{"formula": "In2Ca3P4", "sg": "Pnnm, No. 58", "xc": "r2SCAN", "mean Bader charge (Ca) [e]": 1.46, "mean Bader charge (In) [e]": 0.83, "mean Bader charge (P) [e]": -1.51}